Simulation summary

With r2SCAN, we obtain for O vacancy with added F near the amorphous HfO$_2$/amorphous SiO$_2$ interface (2.0 Å into the amorphous HfO2 from interface 1) (remark: one site in one model; the defect moves or rebonds away from this site; a lower structure may be missing; not checked against measurements) an E$_b$(F) referenced to F interstitial 4.7 Å inside a-HfO$_2$, bound > 0, E$_F$ = E$_V$ of a-HfO$_2$ of 1.86 eV and a fluorine binding energy with respect to interstitial F 4.7 Å into amorphous HfO$_2$ (positive = bound), Fermi level in the middle of the amorphous HfO$_2$ band gap of 1.86 eV.